DFT results

CrFe4Rh in F-43m by r2SCAN meta-GGA (remark: doubtful) -> bulk modulus B0 181 GPa
PtNiPb2O6 in R3 by PET-OMat-S (machine-learned potential) -> bulk modulus B0 101 GPa
RbCrSe2 in R-3m by WC -> bulk modulus B0 49 GPa
VRh3 in Pm-3m by DFT-LDA -> bulk modulus B0 303 GPa
IrRhZnGa in F-43m by DFT-LDA -> bulk modulus B0 251 GPa
PbSnCuSe3 in P21/m by PET-OMat-S (machine-learned potential) -> bulk modulus B0 29 GPa
Rh6Pt in C2/m by GFN1-xTB (tight binding) -> bulk modulus B0 179 GPa
BaSnV2O8 in P-3m1 by CHGNet 0.3.0 (machine-learned potential) -> bulk modulus B0 48 GPa
NaYIn2Br6 in R3 by r2SCAN meta-GGA -> bulk modulus B0 16 GPa
Ca2Nb2Ni11Pd in I4/mmm by SevenNet-0 (machine-learned potential) -> bulk modulus B0 121 GPa
LiZnInSe3 in Cm by MACE-MPA-0+D3(BJ) (machine-learned potential) -> bulk modulus B0 45 GPa
CaAlCuS3 in Cmcm by MACE-MPA-0 (machine-learned potential) -> bulk modulus B0 63 GPa
VRh7 in P-6m2 by SevenNet-l3i5 (machine-learned potential) -> bulk modulus B0 255 GPa
Ti2NiAl3 in R-3m, using the Hf2NiAl3 cell parameters by MACE-MPA-0 (machine-learned potential) -> bulk modulus B0 70 GPa
L12 Pd3Sn in Pm-3m by DFT (PBEsol) -> bulk modulus B0 179 GPa
Nb4HgAlC2 in P-6m2 by PET-OMat-S (machine-learned potential) -> bulk modulus B0 157 GPa
Mo3Cr3Ge2 in R32 by PET-OMat-S (machine-learned potential) -> bulk modulus B0 237 GPa
Mg3Cu4In in I4/mmm by r2SCAN meta-GGA -> bulk modulus B0 85 GPa
Mo3Rh2Ni in P-6m2 by r2SCAN meta-GGA -> bulk modulus B0 267 GPa
KZnP in P-6m2 by r2SCAN meta-GGA -> bulk modulus B0 41 GPa
NaIn3As2Se2 in P-4m2 by DFT (PBEsol) -> bulk modulus B0 40 GPa
VCu3 in P63/mmc by SevenNet-0 (machine-learned potential) -> bulk modulus B0 154 GPa
CsLaCdSe3 in Cmcm by DFT (PBEsol) -> bulk modulus B0 21 GPa
Mo6SnGa in P4/mmm by PET-MAD-S 1.6 (machine-learned potential) -> bulk modulus B0 198 GPa